DFT results

Task: estimate the RPBE ΔSCF on r²SCAN+rVV10 geometries result for a C atom (in C2H6N; bonded to 3 H and N; one of 4 alike) of the adsorbed product of the step Ti(NMe2)3* → Ti(NMe2)2* + NMe2* (earlier: Ti(NMe2)4 dissociates at its bond to NMe2) on bare Ru(0001) (coverage 0.99 per nm²) (remark: not checked against measurements; the product may have lower forms).
Answer: core-level C 1s binding-energy shift (relative to C bonded to 3 H and N in gaseous Ti(NMe2)4, after adding the adsorbate-free surface's work function) -0.60 eV

Task: estimate the PBEsol ΔSCF on r²SCAN+rVV10 geometries result for a C atom (in C7H5O2Ru; bonded to H, 2 C and Ru; one of 5 alike) of the adsorbed product of the step O-H* + RuCpEt(CO)2 → O-Ru(C5H5)(CO)2* + C2H6 on α-cristobalite SiO2(101) with 4.9 single silanols per nm² (coverage 0.61 per nm²) (remark: not checked against measurements; the product may have lower forms).
Answer: core-level C 1s binding-energy shift (relative to C bonded to H, 2 C and Ru in gaseous RuCpEt(CO)2) 0.61 eV